DFT results

galena (PbS), Cu_i, with the pure elements as reservoirs; HSE06 (remark: a lower state may be missing; not checked against measurements); formation energy (EF = Eg/2) 0.80 eV; ground-state defect charge for EF − EV = Eg/2 1 e; formation energy (charge +1, Fermi level at VBM) 0.39 eV
gallium aluminum phosphide (Ga3AlP4) (P-43m), Y_Al, an ordered alloy, with the pure elements as reservoirs; rev-vdW-DF2 with HSE06 band edges (remark: not checked against measurements); formation energy (EF = Eg/2) 0.55 eV; ground-state defect charge for EF − EV = Eg/2 0.00 e
stibnite Sb2S3 (Pnma), interstitial Li, with the pure elements as reservoirs; HSE06 (remark: a lower state may be missing; not checked against measurements); formation energy (EF = Eg/2) -1.73 eV; ground-state defect charge for EF − EV = Eg/2 1 e; formation energy (charge +1, Fermi level at VBM) -2.65 eV
MgZn3Se4 (P-43m), Ag on Zn's site, an ordered alloy, with the pure elements as reservoirs; rev-vdW-DF2 with HSE06 band edges (remark: not checked against measurements); formation energy (EF = Eg/2) 1.77 eV; ground-state defect charge for EF − EV = Eg/2 -1 e